Task: estimate the B3LYP-D4/C-PCM with no outer waters result for the aqueous [Ge(C3H2O4)2(H2O)2] complex (octahedral, singlet, ligand bound by 4 carboxyl O; ligand, in any protonation state: malonate).
Answer: O–H bond length of the H with the most positive partial charge 0.976 Å, ZPE correction 424.3 kJ/mol and co-ordination number of the germanium centre 6

Q: What does B3LYP-D4/C-PCM with no outer waters give for [WO2(HPO4)(OH)2(H2O)]²⁻ in aqueous solution (distorted octahedral, singlet, ligand bound by 1 phosphoryl O, protonated at phosphoryl O; ligand, in any protonation state: phosphate)?
A: The O–H bond length of the H with the most positive partial charge is 0.969 Å, the ZPE correction is 223.7 kJ/mol and the co-ordination number of the tungsten centre is 6.

Task: estimate the B3LYP-D4/C-PCM with no outer waters result for the aqueous species Ce(SO4)2(OH)(H2O)3⁻ (distorted dodecahedral, singlet, ligand bound by 4 sulfuryl O; ligand, in any protonation state: sulfate).
Answer: O–H bond length of the H with the most positive partial charge 0.971 Å, ZPE correction 305.9 kJ/mol and co-ordination number of the cerium centre 8

Q: What does B3LYP-D4/C-PCM with no outer waters give for [Hf(H3SiO4)(OH)(H2O)5]²⁺(aq) (distorted pentagonal bipyramidal, singlet, ligand bound by 1 O, protonated at O ×3; ligand, in any protonation state: silicate)?
A: The O–H bond length of the H with the most positive partial charge is 0.972 Å, the ZPE correction is 482.1 kJ/mol and the co-ordination number of the hafnium centre is 7.

Task: estimate the B3LYP-D4/C-PCM with no outer waters result for the aqueous [GeCl3(OH)] complex (tetrahedral, S = 0).
Answer: O–H bond length of the H with the most positive partial charge 0.975 Å, ZPE correction 45.7 kJ/mol and co-ordination number of the germanium centre 4

Q: What does B3LYP-D4/C-PCM with no outer waters give for aqueous-phase [Pd(C2H4NO2)(H2O)2]+ (square planar, singlet, ligand bound by 1 amine N and 1 carboxyl O; ligand, in any protonation state: glycinate) (remark: a structure keeps a stray imaginary mode)?
A: The O–H bond length of the H with the most positive partial charge is 0.974 Å, the ZPE correction is 320.6 kJ/mol and the co-ordination number of the palladium centre is 4.

Task: estimate the B3LYP-D4/C-PCM with no outer waters result for aqueous [Fe(C2H7O7P2)(OH)(H2O)4]⁺ (octahedral, sextet, ligand bound by 1 phosphoryl O, protonated at alcohol O and phosphoryl O ×3; ligand, in any protonation state: 1-hydroxyethane-1,1-diphosphonate).
Answer: O–H bond length of the H with the most positive partial charge 0.972 Å, ZPE correction 604.5 kJ/mol and co-ordination number of the iron centre 6

Task: estimate the B3LYP-D4/C-PCM with no outer waters result for [Ga(OH)(H2O)5]²⁺(aq) (octahedral structure, 2S + 1 = 1).
Answer: O–H bond length of the H with the most positive partial charge 0.974 Å, ZPE correction 364.4 kJ/mol and co-ordination number of the gallium centre 6

Q: What does B3LYP-D4/C-PCM with no outer waters give for [Al(C6H5O)(H2O)5]²⁺(aq) (octahedral, singlet, ligand bound by 1 phenolic O; ligand, in any protonation state: phenolate)?
A: The O–H bond length of the H with the most positive partial charge is 0.973 Å, the ZPE correction is 582.3 kJ/mol and the co-ordination number of the aluminum centre is 6.

Task: estimate the B3LYP-D4/C-PCM with no outer waters result for [Ce(O2)(H2O)6]²⁺(aq) (distorted dodecahedral, singlet, ligand bound by 2 O; ligand, in any protonation state: peroxide) (remark: a structure keeps a stray imaginary mode).
Answer: O–H bond length of the H with the most positive partial charge 0.971 Å, ZPE correction 384.2 kJ/mol and co-ordination number of the cerium centre 8

Q: What does B3LYP-D4/C-PCM with no outer waters give for the aqueous [MoOF3(H2O)2] complex (spin doublet, distorted octahedral coordination)?
A: The O–H bond length of the H with the most positive partial charge is 0.974 Å, the ZPE correction is 152.6 kJ/mol and the co-ordination number of the molybdenum centre is 6.

Q: What does B3LYP-D4/C-PCM with no outer waters give for aqueous [TeO(OH)2(H2O)] (seesaw, singlet)?
A: The O–H bond length of the H with the most positive partial charge is 0.972 Å, the ZPE correction is 134.7 kJ/mol and the co-ordination number of the tellurium centre is 4.